Calculated properties

optB88-vdW+U gives BaCu2Al (R-3m) a volume per atom of 23.0 A^3/atom.
DFT-r2SCAN gives MgPb4S4Se (R3m) a volume per atom of 25.4 A^3/atom.